First-principles data

With r2SCAN, we obtain for a neutral interstitial Li atom in Sc3InN4 (space group Pmmm, no. 47) (relative to the pure elements, supercell of 32 atoms) a formation energy of 2.7 eV.
With r2SCAN, we obtain for a neutral O vacancy (site 1 of 4) in Sn2GeSiO8 (space group C2) (24-atom cell, from the pure elements) a formation energy of 3.7 eV.
Calculations on a neutral vacancy on the Mn sublattice (next to 3 Se and 3 Te) in Mn3SeTe2 (space group P-3m1, no. 164) (relative to the pure elements, supercell of 24 atoms) with PET-OMat-S (machine-learned potential) yield a formation energy of -0.6 eV.
Calculations on a neutral vacancy on the Te sublattice (site 6 of 6) in SnGe2Sb2Te6 (space group Cm, no. 8) (relative to the pure elements, supercell of 33 atoms) with PET-OMAD-S (machine-learned potential) (remark: doubtful: it includes the strain energy of another functional's geometry) yield a formation energy of 1.2 eV.
Calculations on a neutral Ge-on-Si antisite (site 2 of 2) in SnSiGe2 (space group R3m, no. 160) (relative to the pure elements, supercell of 32 atoms) with PBEsol yield a formation energy of -0.1 eV.
With PBE, we obtain for a neutral Cu-on-Al antisite (15-fold site) in Cu2InAl3 (space group Fmm2, no. 42) (relative to the pure elements, supercell of 36 atoms) (remark: doubtful) a formation energy of 0.3 eV.
Calculations on a neutral O interstitial in BaCuB2O5 (space group C2, no. 5) (relative to the pure elements, supercell of 27 atoms) with SevenNet-l3i5+D3(BJ) (machine-learned potential) yield a formation energy of 0.5 eV.
Calculations on a neutral vacancy on the S sublattice (site 4 of 4) in Hf3ZrS8 (space group C2/m, no. 12) (relative to the pure elements, supercell of 24 atoms) with MACE-MPA-0 (machine-learned potential) (remark: doubtful: it includes the strain energy of another functional's geometry) yield a formation energy of 2.9 eV.
With PBE+D3(BJ), we obtain for a neutral Si interstitial in Ge3Si3N8 (space group C2, no. 5) (relative to the pure elements, supercell of 28 atoms) (remark: doubtful: it includes the strain energy of another functional's geometry) a formation energy of 6.1 eV.
With PBE, we obtain for a neutral vacancy on the O sublattice (site 2 of 2) in BaSr2Ti3O9 (space group P-3m1, no. 164) (relative to the pure elements, supercell of 30 atoms) (remark: doubtful: it includes the strain energy of another functional's geometry) a formation energy of 5.2 eV.
Calculations on a neutral Mg-on-Zn antisite (site 1 of 3) in MgZnO2 (space group P3m1, no. 156) (relative to the pure elements, supercell of 36 atoms) with MACE-MPA-0 (machine-learned potential) yield a formation energy of -2.4 eV.
With PBE, we obtain for a neutral Ge-on-Si antisite (next to 4 C) in GeSi2C2Sn (space group P3m1, no. 156) (relative to the pure elements, supercell of 24 atoms) a formation energy of 0.6 eV.